First-principles data

InO2H (Pnnm); r2SCAN shifted to the HSE06 gap; refractive index along the a axis at 589 nm: 1.96; refractive index along the b axis at 589 nm: 1.94; refractive index at 589 nm for light polarized along c: 1.93
YAlSe3 (Pm); r2SCAN+rVV10 shifted to the HSE06 gap; refractive index at 589 nm for light polarized at 51° to a: 2.33; n(589 nm) at 26° from c: 2.43; refractive index along the b axis at 589 nm: 2.54
K3InF7 (Cm); r2SCAN shifted to the HSE06 gap; refractive index at 589 nm for light polarized at 18° to a: 1.40; n(589 nm) at 58° from c: 1.44; refractive index along the b axis at 589 nm: 1.55
BiCuPtSe3 (P212121); r2SCAN shifted to the HSE06 gap+SOC; refractive index along the a axis at 589 nm: 4.19; refractive index along the b axis at 589 nm: 4.12; refractive index at 589 nm for light polarized along c: 4.25
W3Se2S4 (P3m1); r2SCAN shifted to the HSE06 gap+SOC; RI at 589 nm (polarization ⊥ c): 4.39; refractive index at 589 nm for light polarized along c: 3.03
Cs2Rb2HgP2 (R-3m); r2SCAN+rVV10 shifted to the HSE06 gap; RI at 589 nm (polarization ⊥ c): 2.45; refractive index at 589 nm for light polarized along c: 3.29
Tl2CeCu2Se4 (C2/m); r2SCAN+rVV10 shifted to the HSE06 gap; refractive index along the b axis at 589 nm: 3.57; refractive index at 589 nm nearly normal to the ab plane: 3.62; refractive index at 589 nm for light polarized at 7° to a: 4.10
Ag2MnPdCl6 (R3); r2SCAN+U shifted to the HSE06 gap; RI at 589 nm (polarization ⊥ c): 2.48; refractive index at 589 nm for light polarized along c: 2.39
Li2BaGeSe2S2 (C2); r2SCAN shifted to the HSE06 gap; refractive index at 589 nm for light polarized at 8° to a: 2.29; refractive index along the b axis at 589 nm: 2.33; refractive index at 589 nm nearly normal to the ab plane: 2.33
Cs2Cd2Te2S (C2/m); r2SCAN+rVV10 shifted to the HSE06 gap; n(589 nm) at 18° from c: 2.45; refractive index at 589 nm for light polarized at 13° to a: 2.48; refractive index along the b axis at 589 nm: 2.62
Ag3CuS2 (R-3m); r2SCAN+rVV10 shifted to the HSE06 gap; RI at 589 nm (polarization ⊥ c): 2.52; refractive index at 589 nm for light polarized along c: 2.58
Sr2PbS3 (Immm); r2SCAN+rVV10 shifted to the HSE06 gap; refractive index along the a axis at 589 nm: 2.58; refractive index along the b axis at 589 nm: 2.99; refractive index at 589 nm for light polarized along c: 2.57